| Crystal | System | Functional | Remark | ε(0/-1) − E<sub>VBM</sub> (monoclinic HfO<sub>2</sub>) [eV] |
|---|---|---|---|---|
| an O vacancy with added F near the interface of monoclinic HfO2(001) on amorphous SiO2 | 0.6 Å into the amorphous SiO2 from interface 1 | HSE06 | one site in one model; a metastable level; includes a wider rearrangement of the stack; its depth differs with its charge; this method missed its lab check | 4.64 |